DFT results

| Compound | Case | Functional | net atoms-in-molecules (AIM) charge of the adsorbate [e] | Adsorbate-induced work function change [eV] | Highest harmonic wavenumber of the adsorbate [cm⁻¹] |
|---|---|---|---|---|---|
| Ir(hfac)(CO)2 adsorbed on Ir(111) precovered with 1.2 hfac per nm² | 1.61 nm² cell, hfac: hexafluoroacetylacetonate | rev-vdW-DF2 | -0.22 | -0.27 | 3156 |